Simulation summary

- VGeSb in P4/nmm, (100) surface, 7.2 Å film: PBEsol+DMFT largest long-lived d-shell local moment in the paramagnetic state 1.890 μ_B, highest instantaneous on-site magnetic moment of the d electrons 2.575 μ_B
- intermetallic Mn2CoAl in F-43m, Cu_Co, 25% Cu doping: PBEsol+DMFT largest long-lived d-shell local moment in the paramagnetic state 3.335 μ_B, highest instantaneous on-site magnetic moment of the d electrons 3.545 μ_B
- intermetallic Hf3FeRh2 in P4/mmm: LDA magnetization M 0.10 μB per atom
- intermetallic Ni7In3(100) slab in C2/m, 6.5 Å thick: r2SCAN calculated Eg 0.00 eV
- Y4Ru2Ag in R-3m, (10-11) surface, 8.2 Å film: PBEsol calculated Eg 0.00 eV
- tantalum ruthenium aluminum carbide Ta8RuAlC6 in P-6m2: LDA electronic DOS in a window of about ±0.4 eV centered on the Fermi energy 0.346 states/eV per atom
- Sr2Pt3AgSn4 in P-4m2, neutral Ag-on-Pt antisite (4-fold site), 30-atom cell: HISS electronic DOS in a window of about ±0.4 eV centered on the Fermi energy 0.341 states/eV per atom
- gold silver antimonide AuAgSb in F-43m: PET-MAD-S 1.6 (machine-learned potential) (remark: without LO-TO splitting) maximum zone-center phonon frequency (no LO-TO splitting) 132 1/cm
- lead sulfide PbS in P21/m: PBEsol calculated minimum direct band gap 0.524 eV [observed: PbS (rocksalt, Fm-3m): smallest direct gap = 0.41 eV (300 K)]
- Hf2Zn in I4/mmm: r2SCAN electronic DOS in a window of about ±0.4 eV centered on the Fermi energy 0.629 states/eV per atom
- Ta4CN3 in P-6m2, As_N (site 1 of 2), 1 in every 12 substituted: r2SCAN energy of substitution 5.01 eV
- chromium selenide Cr2Se3 in P-31c, Ti_Cr (site 2 of 3), 1 in every 16 substituted: HSE06 net spin magnetisation per cell 46 μ_B, largest local spin magnetic moment μ_spin 3.248 μ_B